First-principles data

Formula & Symmetry & System & Method & Result \\
\hline
ordered Zr0.25Hf0.75O2 & Cmmm & (010) surface plane, 10.4 Å film & DFT (LDA) & ionization potential 7.32 eV \\
HfTa2C3 & I4/mmm & (001) surface plane, 20.2 Å film & DFT-PBE & work function 3.71 eV \\